Computed values

1. amorphous Ga2O3 (a-Ga2O3), Ga atom (neighbours O at 1.88, 1.89, 1.94, 1.95 and 1.99 Å; nearest metal Ga at 2.90 Å; 2.34 Å from the defect) at interstitial H (charge 0; as H on metal; nearest metals Ga at 1.8 Å, Ga at 2.3 Å, Ga at 2.7 Å, Ga at 3.0 Å and Ga at 3.0 Å): HSE06 on r2SCAN geometries (remark: a learned potential made the glass; this method's Ga and In couplings were 30 to 70% too small in two measured radicals; the isotropic part lacks core polarization; this form is never the stable one in HSE06) isotropic ⁶⁹Ga hyperfine coupling -29.7 MHz, principal ⁶⁹Ga hyperfine value (smallest in size) -23.8 MHz, principal ⁶⁹Ga hyperfine value (middle in size) -32.5 MHz, principal ⁶⁹Ga hyperfine value (largest in size) -32.9 MHz
2. InGaZnO4 (amorphous, low density, 5.53 g/cm³), Ga atom (neighbours O at 1.83, 1.83 and 1.88 Å; nearest metal Ga at 2.64 Å; 4.57 Å from the defect) with the most spin in its sphere at an O vacancy holding one H (charge 0; as H on metal; the missing O was bonded to 1 In and 2 Ga; nearest metals Ga at 1.6 Å, In at 2.1 Å, Ga at 2.4 Å, In at 3.5 Å and Zn at 3.5 Å): HSE06 on r2SCAN geometries (remark: not checked against measurements; a learned potential made the glass; this method's Ga and In couplings were 30 to 70% too small in two measured radicals; the isotropic part lacks core polarization; this form is never the stable one in HSE06) isotropic ⁶⁹Ga hyperfine coupling 1380 MHz, principal ⁶⁹Ga hyperfine value (smallest in size) 1315 MHz, principal ⁶⁹Ga hyperfine value (middle in size) 1318 MHz, principal ⁶⁹Ga hyperfine value (largest in size) 1508 MHz